Calculated properties

extra Sb atom in fluorosilicate glass (SiOF) with 7% F, charge -1 e, most stable site in each amorphous cell, cell-averaged by DFT-r2SCAN (remark: this method missed its lab check; the glass is a bond-switching model) => d_min(Sb–X), X = any neighbouring atom 2.25 Å
H-terminated Si0.5Ge0.5(100)-(2×1) (one H per dimer atom) after addition of 3.3 HCl per nm², recoil ejection of GeH2 from the surface, one run with GeH2 recoiling as a unit at an initial 5.147 eV along the outward normal, bound to the surface by 2 Ge–Ge bonds, its Ge starting 3.37 Å below the uppermost atom, 1.22 nm² supercell at 0 K by r²SCAN molecular dynamics => GeH2 displacement along the outward normal at t = 249.87 fs 3.5 Å, GeH2 displacement along the outward normal at t = 304.87 fs 4.02 Å, GeH2 displacement along the outward normal at t = 355.47 fs 4.5 Å, GeH2 displacement along the outward normal at t = 406.07 fs 5 Å
amorphous phase of In-Ga-Zn-O with 2:1:3 cation stoichiometry, Zn atom (bonded to 4 O; 3.64 Å from the defect) at an O vacancy (charge +2; the missing O was bonded to 1 In and 2 Zn; nearest metals Zn at 2.2 Å, Zn at 2.3 Å, In at 2.4 Å, Zn at 3.1 Å and In at 3.1 Å) by DFT-r2SCAN (remark: not checked against measurements; a learned potential made the glass; without the cell's charged background, about 0.2 eV higher per unit of positive charge; with the core hole its sign may differ) => ΔE_B(Zn 1s, initial state) with respect to the pristine-film Zn average 0.12 eV, Zn 1s binding energy shift in the initial-state approximation, relative to the same atom without the defect 0.00 eV
aqueous [Nb(SO4)(OH)3(H2O)2], octahedral, singlet, ligand bound by 1 sulfuryl O; ligand, in any protonation state: sulfate by ωB97M-V/SMD//B3LYP-D4 with 12 explicit outer waters => total outer-water charge (IAO) 0.35 e
gaseous PHBr2⁻, doublet, anion of: dibromophosphine by ωB97X-D3(BJ) => vibrational wavenumber in the harmonic approximation (mode 1 out of 6, lowest first) 30 cm-1, vibrational wavenumber in the harmonic approximation (mode 2 out of 6, lowest first) 162 cm-1, vibrational wavenumber in the harmonic approximation (mode 3 out of 6, lowest first) 184 cm-1, vibrational wavenumber in the harmonic approximation (mode 4 out of 6, lowest first) 185 cm-1, vibrational wavenumber in the harmonic approximation (mode 5 out of 6, lowest first) 929 cm-1, vibrational wavenumber in the harmonic approximation (mode 6 out of 6, lowest first) 2494 cm-1
F-terminated Si(100)-(2×1) (one F per dimer atom), etch step (*Si)CF3 + HF(g) → *SiF + CHF3(g) (HF breaking the last C-Si back bond; once the site has reacted with 2 F2; C in place of the reacting Si atom), cell area 1.18 nm² by r²SCAN+rVV10 (remark: not checked against measurements; may include the relief of strain in an etched pit) => reaction energy from separated reactants to separated products -1.39 eV, ΔE (separated reactants → adsorbed products) -1.76 eV, desorption energy E_des of the volatile product 0.37 eV
pair of neutral Os and Pt atoms in vacuum, lowest electronic state found, relative to the separated-atom limit by scalar-relativistic Hartree-Fock (remark: not checked against measurements) => E_int at R = 1 Å 313.2 eV
amorphous phase of In-Ga-Zn-O with 1:1:2 cation stoichiometry, 12 O atoms (those within 4 Å of the defect) at an O vacancy (charge +2; the missing O was bonded to 2 Ga and 1 Zn; nearest metals Ga at 1.7 Å, Zn at 1.9 Å, Ga at 1.9 Å, Zn at 3.3 Å and In at 3.3 Å) by DFT-r2SCAN (remark: not checked against measurements; a learned potential made the glass; the structure isn't a minimum in HSE06; includes a lasting rearrangement of the glass; without the cell's charged background, about 0.2 eV higher per unit of positive charge) => mean initial-state chemical shift in O 1s binding energy with respect to the same sites in the defect-free host 0.38 eV
Ir(111) surface with a 1/4 ML (2×2) oxygen overlayer in fcc hollow sites, C atom (bonded to 2 H, O and C) of intact adsorbed EtOH, at a coverage of 0.98/nm² by r²SCAN ΔSCF on r²SCAN+rVV10 geometries (remark: not checked against measurements) => core-level C 1s binding-energy shift (relative to C bonded to 2 H, O and C in gaseous EtOH, after adding the adsorbate-free surface's work function) -0.60 eV, initial-state part of the C 1s shift (relative to C bonded to 2 H, O and C in gaseous EtOH, after adding the adsorbate-free surface's work function) 1.58 eV, final-state (screening) part of the C 1s shift (relative to C bonded to 2 H, O and C in gaseous EtOH, after adding the adsorbate-free surface's work function) -2.18 eV
O-deficient antipolar orthorhombic (Pbca) Hf0.25Zr0.75O2 with 6.25% of the O sites vacant, uncompensated, cell and ions relaxed to zero stress, single Zr24Hf8O60 SQS cell by r²SCAN+rVV10 (remark: not checked against measurements) => ΔE relative to the polar Pca2_1 phase -17.3 meV per formula unit
ordered Hf0.5Zr0.5O2 in Pc, no. 7, nearest-neighbor H_i–V_O pair, polar orthorhombic phase, Hf and Zr in alternate (001) planes, charge -2, spin 1/2, on the O site with 1 Hf and 2 Zr at a mean 2.11 Å, about C1 symmetry, nucleus: Hf with 1 H at 2.02 Å and 6 O at 2.03 to 2.19 Å, 3.7 Å from the atom with the most spin by PBEsol on HSE06 geometries (remark: hardly checked against measurements for such a metal; the isotropic part lacks core polarization) => ¹⁷⁷Hf Fermi contact hyperfine interaction 15.9 MHz, ¹⁷⁷Hf dipolar HFC A_dip (A∥ = A_iso + 2A_dip) 1.41 MHz
gaseous Ir(iPr-amd)(CO), name: carbonyl(N,N'-diisopropylacetamidinato)iridium by B2GP-PLYP-D3(BJ)//ωB97X-D3(BJ) (remark: not checked against measurements) => ionization energy without geometry relaxation 7.00 eV, adiabatic ionisation energy 6.67 eV, EA (vertical) 0.87 eV, EA_ad 1.31 eV, anion vertical detachment energy 1.98 eV